DFT results

crystal & space group & theory & mean atomic volume [Å^3/atom] \\
\hline
TaNbMo2P4 & Pmm2 & r2SCAN+SOC & 15.1 \\